Compound & Space group & Case & Theory & Remark & Result & experiment \\
\hline
monoclinic ZrO2 & P21/c & (001) surface, 5.2 Å film & revPBE & - & ionization potential 6.94 eV & - \\
(11$\bar{2}$0)-oriented Al$_2$NP surface & R3m & slab thickness = 6.9 Å & rSCAN & - & electron affinity 3.78 eV & - \\
anatase TiO2 & I41/amd & (110) surface, 6.7 Å film & WC & - & calculated band gap 2.20 eV & bulk TiO2 (anatase, I41/amd): band gap 3.2 eV \\
1T-HfSe$_2$ & - & - & CHGNet 0.3.0+D3(BJ) (machine-learned potential) & - & volume 23.9 Å³ per atom & - \\
(110)-oriented PbZnSc$_2$ surface & P4/mmm & slab thickness = 9.8 Å & PBEsol & - & work function 3.98 eV & - \\
ordered InSe$_{0.75}$S$_{0.25}$ & P3m1 & arsenic-on-sulfur substitution, 1 in every 4 substituted & LDA & doubtful: the moment doesn't fit the electron count, so bands are partly filled on this k-mesh & calculated gap between filled and empty levels 0.000 eV & - \\
(001)-oriented B1 ZnO surface & - & slab thickness = 10.7 Å & PBE0@PBE & - & calculated smallest direct gap 4.494 eV & bulk ZnO (wurtzite, P63mc): band gap 3.37 eV \\
Ru2PtCoAl2 & P4mm & - & PBE & - & volume 13.5 Å³ per atom & - \\
ordered Cd$_{0.25}$Hg$_{0.75}$Se & P$\bar{4}$2m & gallium-on-mercury substitution (site 2 of 2), (001)-oriented, in-plane biaxial strain of -0.5%, 1 of 12 sites doped & PBEsol & - & lattice constant a 6.102 Å; lattice constant c 6.153 Å; mean distance from the doped site to its 4 nearest neighbours 2.460 Å; change in volume per atom -0.402 % & - \\
SnZnNa$_2$O$_4$ & C2/m & - & PBE0@PBE & - & calculated band gap 3.98 eV & - \\
(110)-oriented ordered Ge$_{0.5}$Si$_{0.5}$O$_2$ surface & C222$_1$ & slab thickness = 5.0 Å & HSE06@PBE & - & calculated band gap 6.10 eV & - \\
TiIrO4 & Cmmm & (010) surface, 9.7 Å film & MACE-MPA-0 (machine-learned potential) & - & surface energy 0.60 J/m² & - \\
BiSbTe$_3$ & - & tin-on-bismuth substitution in a sheet, 1 in every 4 substituted & PBE & doubtful: the moment doesn't fit the electron count, so bands are partly filled on this k-mesh & net spin moment of the cell 0.777 μB; largest spin moment on one atom 0.098 μB & - \\
GaVC2 & P3m1 & - & PBEsol & - & lattice constant a 3.373 Å; lattice constant c 9.344 Å; density 5.219 g/cm³; mean distance to the nearest neighbour 1.941 Å; shortest distance between two atoms 1.889 Å & - \\
(100)-oriented GaInScN$_3$ surface & P2$_1$/m & slab thickness = 5.6 Å & PBE & - & calculated band gap 0.00 eV & - \\
2H-WS2 & P63/mmc & As substituting for S, under +2.4% of biaxial strain in the (0001) plane, 1 in 16 & rev-vdW-DF2 & doubtful: it includes the strain energy of another functional's geometry & substitution energy 2.22 eV & - \\